bare Cu(100), ordered monolayer of the thiol C8H18S (R-SH → RS* + ½ H2, R = octyl), 3.94 molecules per nm², 1 per cell
functional: rev-vdW-DF2
remark: not checked against measurements; without the metal adatoms that real thiolates bind
average reaction energy per adsorbate (uncoated surface and gas as reference, negative = favourable): -2.06 eV
reaction energy per unit area relative to the uncoated surface and gas-phase molecules (negative = favorable): -8.1 eV/nm²

clean (110) surface of molybdenum, surface Mo atom (bonded to 10 Mo, and to F of the adsorbate; 0.1 Å above the adsorbate-free surface's top heavy atom; one of 3 alike) beside intact adsorbed HfF4, θ = 0.89 nm⁻²
functional: PBEsol ΔSCF on r2SCAN+rVV10 geometries
remark: its lab check passed, but had no case like this
Mo 3d5/2 core-level binding energy relative to EF (calibrated against one experimental peak): 227.96 eV
binding energy offset of the molybdenum 3d5/2 photoemission peak from the substrate's own peak: 0.06 eV

clean (111) surface of iridium, surface Ir atom (bonded to 9 Ir, and to C of the adsorbate; 0.1 Å above the adsorbate-free surface's top heavy atom; one of 2 alike) beside the adsorbed product of the step Ru(EtCp)2 → C14H17Ru* + H* (Ru(EtCp)2 dissociates at a C-H bond of an ethyl's CH3), θ = 0.98 nm⁻²
functional: r2SCAN on r2SCAN+rVV10 geometries
remark: the product may have lower forms
ground-state Bader charge of Ir: 0.07 e
net Bader charge of the core-ionized iridium atom, core-hole charge included: -0.11 e
CLS_max − CLS_min for Ir 4f7/2 over like atoms (initial state): 0.13 eV

dissociative electron attachment to gas-phase C2H2 yielding C2H⁻ + H, parent molecule: acetylene
functional: CCSD(T)//ωB97X-D3(BJ)
remark: not checked against measurements
0 K thermochemical threshold energy: 2.70 eV